Calculated properties

1. HCOOH* → CHOH* + O* on Ru(0001) precovered with 2.0 CH$_{2}$CHCHCH$_{2}$/nm², slab area 1.02 × 10⁻¹⁴ cm² per cell: harmonic transition-state theory on rev-vdW-DF2 (remark: this method missed its lab check on clean surfaces' barriers; any barrier to entering the layer is left out) log10(reaction probability per collision from the gas) at 300 °C, site blocking by the layer ignored -4.0
2. *MoF$_{6}$ → *MoF$_{5}$ + *F on Mo(110) predosed with oxygen to 10.7 atoms nm⁻², slab area 1.12 × 10⁻¹⁴ cm² per cell: harmonic transition-state theory on optB88-vdW//rev-vdW-DF2 (remark: the same calculation in rev-vdW-DF2 missed its lab check on clean surfaces' barriers; the layer has a lower arrangement that the search missed; the layer rearranges into a higher form than its reference, and a lower one may exist; any barrier to entering the layer is left out) log10(reaction probability per collision from the gas) at 300 °C, site blocking by the layer ignored 0.0